DFT results

Task: estimate the PBE+U result for orthorhombic AlCu$_9$Gd$_2$ [No. 65].
Answer: formation energy -0.23 eV atom⁻¹

Q: What does r2SCAN+D3(BJ)-ATM give for orthorhombic HgSrPCl [No. 25]?
A: The formation energy is -1.17 eV atom⁻¹.

Q: What does PBE+rVV10L give for ZrSiO4 [Pmc21] (remark: doubtful: it includes the strain energy of another functional's geometry)?
A: The formation energy is -2.89 eV atom⁻¹.
Measurements on ZrSiO4 (tetragonal, I41/amd) find a formation enthalpy of -1990 kJ/mol.

Task: estimate the r2SCAN result for cubic VTiC$_2$ [No. 227] (remark: doubtful: it includes the strain energy of another functional's geometry).
Answer: formation energy -0.81 eV atom⁻¹

Task: estimate the PBE result for Fe7Ni [Cmmm] (remark: doubtful: it includes the strain energy of another functional's geometry).
Answer: formation energy 0.03 eV atom⁻¹

Q: What does PET-OMat-S (machine-learned potential) give for tetragonal CrWV$_2$N$_2$ [No. 99]?
A: The formation energy is -0.67 eV atom⁻¹.

Q: What does PBE give for monoclinic ZnCd$_2$MgTe$_4$ [No. 8]?
A: The formation energy is -0.55 eV atom⁻¹.

Q: What does PBE+U give for orthorhombic VFeO$_3$F [No. 36]?
A: The formation energy is -2.26 eV atom⁻¹.